SrTe$_{3}$O$_{8}$ (100) surface (P4$_{2}$/m) by r²SCAN+rVV10 (remark: may be polar) -> surface energy γ 1.00 J/m2
NbO-type MoN (110) surface by r²SCAN -> surface energy γ 1.92 J/m2
Ta2Ru4ZnSn (R-3m), (11-20) surface by r²SCAN -> surface energy γ 2.51 J/m2
ZnMn$_{4}$FeN$_{6}$ (201) surface (C2/m) by r²SCAN -> surface energy γ 1.26 J/m2
SOF$_{2}$ (102) surface (P2$_{1}$/c) by r²SCAN+rVV10 -> surface energy γ 0.12 J/m2
KBa$_{6}$Ag$_{3}$Te$_{14}$ (10$\bar{1}$1) surface (P6$_{3}$/mcm) by r²SCAN+rVV10 (remark: may be polar) -> surface energy γ 0.55 J/m2
SiB$_{2}$C$_{4}$SOClF$_{27}$ (111) surface (P1) by r²SCAN+D4 -> surface energy γ 0.07 J/m2
ordered CdSb$_{0.5}$As$_{0.5}$ (010) surface (Pca2$_{1}$) by r²SCAN+rVV10 -> surface energy γ 0.54 J/m2
Hf$_{2}$Zr$_{2}$Os$_{2}$PdPtSb$_{4}$ (0001) surface (R3m) by r²SCAN (remark: may be polar) -> surface energy γ 1.71 J/m2
Ag$_{2}$AuGe$_{2}$Si$_{3}$P$_{6}$ (24$\bar{1}$) surface (Cm) by r²SCAN (remark: may be polar) -> surface energy γ 1.02 J/m2
PtAu$_{4}$ (107) surface (I4/mmm) by r²SCAN -> surface energy γ 1.08 J/m2
ordered Mg$_{0.2}$Zn$_{0.8}$S (10$\bar{1}$0) surface (P3m1) by r²SCAN -> surface energy γ 0.52 J/m2